DFT results

* unsupported 5-cation-layer slab model of the (111) surface of cubic fluorite CeO2 (Fm-3m), double-sided HCl adsorption, 3 per side per 51 Å² cell: r2SCAN+rVV10 (remark: not checked against measurements) bond length averaged over surface chlorine atoms attached to 1 cation 2.66 Å, average net Bader charge of Cl with 1 cation neighbor at the surface -0.63 e, average bond length d_avg of surface Cl coordinated to 2 metal atoms 2.97 Å, ⟨q_Bader⟩ of surface Cl_2c -0.65 e, average bond length d_avg of surface Cl coordinated to 3 metal atoms 2.90 Å, ⟨q_Bader⟩ of surface Cl_3c -0.65 e